short-circuited Ti/wz-ZnO/Ti heterostructure with all layers (0001)-oriented, 8 cation planes thick, hcp Ti strained to fit the film, single domain by RPBE on r2SCAN+rVV10 geometries (remark: the same calculation in r2SCAN+rVV10 missed its lab check; an electrode reconstructed; an interface reacted; carriers spilled into the film in r2SCAN+rVV10, so barriers and fields reflect a pinned band edge, not the interface; includes any change in the interface's bonding) -> change in the electron barrier on polarization switching (pointing away from the electrode minus toward it) -0.57 eV
amorphous mixed oxide of indium, gallium and zinc in the atomic proportions 4:1:1, In atom (bonded to 6 O; 2.99 Å from the defect) at interstitial H (charge +1; as a hydroxyl; nearest metals In at 2.7 Å, Zn at 2.7 Å, Zn at 2.8 Å, In at 2.8 Å and In at 2.9 Å) by DFT (r2SCAN) (remark: not checked against measurements; a learned potential made the glass; without the cell's charged background, about 0.2 eV higher per unit of positive charge; with the core hole its sign may differ) -> initial-state In 1s binding-energy shift (relative to its element's mean in the defect-free film) 0.49 eV, initial-state In 1s binding-energy shift (relative to the same atom without the defect) 0.15 eV